We ran r²SCAN on MgZr2C (R-3m) and found that its minimum Drude plasma frequency over polarization directions is 2.41 eV, its lowest bulk plasmon energy is 15.46 eV, its LSPR quality factor −ε′/ε″ (λ = 633 nm) is 0.09, its total solar absorptance of an opaque surface is 46 %, its fraction of daylight transmitted by a 10-nm-thick film is 27 % and its hyperbolic spectral bandwidth Δ(ħω) is 0.00 eV.